Task: estimate the DFT (PBE) result for MgCuZn4O6 (P3m1, no. 156) (+3% biaxial strain in the (0001) plane, other dimensions held).
Answer: computed band-gap energy 0.0 eV

Q: What does DFT-LDA give for willemite-II Si3N4 (remark: doubtful: it includes the strain energy of another functional's geometry)?
A: The energy relative to the P63/m phase is 61.34 meV per atom.

Task: estimate the DFT (PBEsol) result for ordered Ge0.5Sn0.5O2 (Cmmm, no. 65) (-3% uniaxial strain along [010]).
Answer: minimum optical phonon frequency ω_min at the Γ point (imaginary modes negative) 104.9 cm-1

Task: estimate the DFT (PBE) result for CoCuAl2 (P4/mmm, no. 123) (at 4 GPa).
Answer: minimum optical phonon frequency ω_min at the Γ point (imaginary modes negative) 158.1 cm-1

Q: What does DFT (PBE) give for Li2NiCl4 (Cmmm, no. 65)?
A: The computed band-gap energy is 1.4 eV.

Q: What does SCAN give for a 2D slab of GeBi2Te4 (+1% uniaxial strain along a shortest lattice vector) (remark: doubtful)?
A: The EA is 4.4 eV.

Q: What does PET-OMat-S (machine-learned potential) give for CaCd2P2 (P-3m1, no. 164) (-2% biaxial strain in the (0001) plane)?
A: The strain-induced change in total energy is 7.669 meV per atom and the ⟨σ_∥⟩ (tension positive) is -2.818 GPa.

Q: What does DFT (PBEsol) give for VCr (Pm-3m, no. 221)?
A: The K_0 is 241 GPa.